Calculated properties

compound; symmetry; theory; result
CuSbTe; Pnma; r²SCAN+rVV10; "magnitude of C_Q(Sb) 274 MHz; highest nuclear quadrupole resonance frequency of antimony 79.6 MHz; principal component of the electric field gradient at the tellurium site 46.8 ×10²¹ V/m²; η of the EFG at Te 0.12"
Mg4HfNb3N8; R-3m; DFT-r2SCAN; "5d-projected local density of states at the Fermi level per eV per hafnium atom 0.22; 4d-projected local density of states at the Fermi level per eV per niobium atom 0.79; 2p-projected local density of states at the Fermi level per eV per nitrogen atom 0.14"
quadruple perovskite Mn4Cu3CeO12; -; r²SCAN+U; "nearest-neighbour bond length d(Mn–O) 1.94 angstrom; nearest-neighbour bond length d(Cu–O) 1.96 angstrom; nearest-neighbour bond length d(Ce–O) 2.53 angstrom"
orthorhombic Ga4IrY; Cmcm; DFT-r2SCAN; E_f -0.65 eV/atom
rhombohedral Ga2NaKH8; R-3m; r²SCAN shifted to the HSE06 gap; "energy at which direct absorption first reaches 1 per micrometre 6.30 eV; calculated excess of the optical onset over the energy gap 0.72 eV; energy at which direct absorption first reaches 10 per micrometre 6.58 eV; linear absorption coefficient (direct transitions, 589 nm) 0.00 per μm; photovoltaic efficiency limit of a 0.5 μm film from direct optical transitions 0.0 %"
NiAs-type FeN; -; DFT-r2SCAN; "L* (CIELAB colour) 80; a* value 1; b* coordinate in CIELAB colour space 4; CIELAB chroma C* 4"
Hf2ZrNi2AuZn3; Amm2; DFT-r2SCAN; "reflectance at 450 nm 58 %; reflectance at 550 nm 60 %; reflectance at 633 nm 56 %; reflectance at 650 nm 54 %"
triclinic C8H16Ba2O14; P-1; r²SCAN+rVV10; CBM effective mass 10.00 m0
trigonal MgAgBr3; P-31m; r²SCAN+rVV10; "effective mass of conduction electrons within the a–b plane 0.31 m0; m_e*[001] 0.44 m0"
monoclinic HfTl2Cl2F4; C2/m; r²SCAN+rVV10; "occupation n_6s per Tl atom 1.9; mean energy of the filled thallium 6s states measured from the valence band edge -2.26 eV; occupation n_6p per Tl atom 0.5; mean energy of the filled thallium 6p states measured from the valence band edge -2.97 eV; occupation n_5d per Hf atom 1.6; mean energy of the filled hafnium 5d states measured from the valence band edge -3.87 eV"
orthorhombic Pd6NiMn2; Fmmm; DFT-r2SCAN; bulk resistivity times mean free path along the axis where the product is largest 17.9 ×10⁻¹⁶ Ω m²
monoclinic CuCaF5; C2/c; DFT-r2SCAN; volume per atom 13.8 A^3/atom
orthorhombic Ni2MgLa2; Cmmm; DFT-r2SCAN; "⟨q_Bader⟩(La) 1.14 e; ⟨q_Bader⟩(Mg) 0.14 e; ⟨q_Bader⟩(Ni) -1.21 e"
tetragonal AlGa2Hf; I-4m2; DFT-r2SCAN; E_f -0.45 eV/atom
monoclinic In2ZnY2; C2/m; DFT-r2SCAN; DOS at the Fermi level 0.44 per eV per atom
K3Os2P3; P21/m; DFT-r2SCAN; "L* (CIELAB colour) 58; a* value 2; b* coordinate in CIELAB colour space -2; CIELAB chroma C* 2"
tetragonal BiPt2La2; P4/mbm; r²SCAN+rVV10; E_f -1.18 eV/atom
monoclinic PtMnTe4; C2/m; r²SCAN+rVV10; "occupation n_5p per Te atom 4.3; barycentre of the filled part of the Te 5p band referenced to the Fermi energy -3.34 eV"
monoclinic Pd3Ca2As2; C2/m; DFT-r2SCAN; "Im ε_inter at ħω = 3 eV 10; Im ε_inter at ħω = 5 eV 6.1"
LaPd4As2; P42/mnm; DFT-r2SCAN; "elastic tensor component C11 176 GPa; elastic tensor component C12 114 GPa; elastic tensor component C13 113 GPa; elastic tensor component C33 192 GPa; elastic tensor component C44 52.8 GPa; elastic tensor component C66 50.8 GPa"
eakerite (Ca2Al2SnSi6O18(OH)2·2H2O); -; DFT-r2SCAN; "magnitude of C_Q(Al) 3.22 MHz; highest nuclear quadrupole resonance frequency of aluminum 0.910 MHz; principal component of the electric field gradient at the tin site -6.64 ×10²¹ V/m²; η of the EFG at Sn 0.74"
orthorhombic TiCu2Tl2Te4; C222; r²SCAN+rVV10; volume per atom 28.1 A^3/atom
tetragonal Pd9Ta2Zr; I4/mmm; DFT-r2SCAN; "L* (CIELAB colour) 77; a* value 1; b* coordinate in CIELAB colour space -3; CIELAB chroma C* 3"
CaAu3InAl; C2/c; DFT-r2SCAN; E_f -0.52 eV/atom